{"compound": "monoclinic Nb3RbSe3", "space_group": "P2_1/m", "system": "(10-1) face", "method": "r2SCAN", "workfunction [eV]": 3.40}
{"compound": "ScMnCo4Al2", "space_group": "P4/mmm", "system": "(112) surface", "method": "PBEsol", "workfunction [eV]": 4.39}
{"compound": "tetragonal Tl2Sc5O2", "space_group": "P4/mmm", "system": "(101) face", "method": "r2SCAN", "workfunction [eV]": 3.41}
{"compound": "hexagonal WScC2", "space_group": "P6_3/mmc", "system": "(10-14) face", "method": "r2SCAN", "workfunction [eV]": 4.20}
{"compound": "orthorhombic PtPd2", "space_group": "Pnma", "system": "(210) face", "method": "r2SCAN+rVV10", "workfunction [eV]": 5.46}
{"compound": "hexagonal Ti2Cu3PbO7", "space_group": "P6_3/mcm", "system": "(11-22) face", "method": "r2SCAN", "workfunction [eV]": 5.01}
{"compound": "Li2Ti3Sb3", "space_group": "P63/mcm", "system": "(0001) surface", "method": "r2SCAN", "workfunction [eV]": 3.58}
{"compound": "MgNbB4", "space_group": "Pmma", "system": "(012) surface", "method": "r2SCAN", "workfunction [eV]": 4.13}
{"compound": "trigonal Lu3SiSe2", "space_group": "P-3m1", "system": "(01-12) face", "method": "r2SCAN", "workfunction [eV]": 3.09}
{"compound": "cubic VIrK2O6", "space_group": "Fm-3m", "system": "(100) face", "method": "r2SCAN", "workfunction [eV]": 3.49}
{"compound": "CaPt2Be2", "space_group": "I4/mmm", "system": "(001) surface", "method": "r2SCAN", "workfunction [eV]": 1.92}
{"compound": "spinel Ti2LiO4", "system": "(111) face", "method": "r2SCAN", "workfunction [eV]": 2.95}